Mo2As3 in C2/m
functional: PBEsol
near-Fermi-level density of states (DOS, window half-width ≈ 0.2 eV): 0.397 states/eV per atom

Ag7 Zn3 in No. 12, -1% biaxial strain parallel to (001)
functional: PBEsol
near-Fermi-level density of states (DOS, window half-width ≈ 0.2 eV): 0.245 states/eV per atom
strain-induced change in total energy: 1.321 meV atom⁻¹
mean in-plane stress σ$_∥$ (positive = tensile): -1.337 GPa

As1 Au2 Ca2 Sb1 in No. 156
functional: HSE06
near-Fermi-level density of states (DOS, window half-width ≈ 0.2 eV): 0.034 states/eV per atom

Mo2 Ni2 W1 in No. 107, uniaxial strain ∥ [001]: -0.8%
functional: r2SCAN
near-Fermi-level density of states (DOS, window half-width ≈ 0.2 eV): 0.313 states/eV per atom
strain-induced change in total energy: 1.100 meV atom⁻¹
axial stress under uniaxial loading (tensile positive): -3.238 GPa

Sc4ZrLi5 in P4/mmm
functional: WC
near-Fermi-level density of states (DOS, window half-width ≈ 0.2 eV): 1.357 states/eV per atom

Y2AsSb in P3m1, at 6 GPa
functional: AM05
near-Fermi-level density of states (DOS, window half-width ≈ 0.2 eV): 0.181 states/eV per atom

B1 C1 U1 in No. 63, +0.8% biaxial strain parallel to (001)
functional: HSE06
near-Fermi-level density of states (DOS, window half-width ≈ 0.2 eV): 0.568 states/eV per atom
strain-induced change in total energy: 2.414 meV atom⁻¹
mean in-plane stress σ$_∥$ (positive = tensile): 4.292 GPa

Cd2 Pb1 in No. 225, in the Mg$_2$Pb lattice
functional: PBEsol
near-Fermi-level density of states (DOS, window half-width ≈ 0.2 eV): 0.292 states/eV per atom
average v$_F$: 10.15 10⁵ m/s

Ta2MnIn in P4/mmm
functional: M06-SX
near-Fermi-level density of states (DOS, window half-width ≈ 0.2 eV): 0.359 states/eV per atom

Rh1 Ti1 in No. 123, uniaxial strain ∥ [001]: -3%
functional: LDA
remark: doubtful: the average over energy may be far from the value at the Fermi level itself, and can even change the other way
near-Fermi-level density of states (DOS, window half-width ≈ 0.2 eV): 1.282 states/eV per atom

MoSi2-type Ti2Pd in I4/mmm, +0.5% uniaxial strain along [001]
functional: LDA
near-Fermi-level density of states (DOS, window half-width ≈ 0.2 eV): 0.666 states/eV per atom
average v$_F$: 3.996 10⁵ m/s

Nb2TaSiGe5 in C2
functional: LDA
near-Fermi-level density of states (DOS, window half-width ≈ 0.2 eV): 0.386 states/eV per atom